Computed values

[PBEsol] bare α-quartz SiO2(0001), closed by siloxane bridges, band of the Hf-Cl stretch of Cl bonded to Hf (one mode per cell) at the reacting site after the step HfCl4 → HfCl3* + Cl*, 1.4 nm² cell (remark: not checked against measurements; the product may have lower forms): infrared intensity per cell for polarization perpendicular to the surface = 19 km/mol
[rev-vdW-DF2] clean Si(001)-(2×1) surface, band of the bend of SiH bonded to two Cl and Ge (the lower in wavenumber of 2 such; one mode per cell) at the reacting site after the step SiH2Cl2(g) → SiHCl2* + H* (at the two atoms of one dimer (bare Si and bare Ge)), cell covering 2.4 square nanometres (remark: not checked against measurements; the product may have lower forms): infrared intensity per cell for polarization perpendicular to the surface = 76 km/mol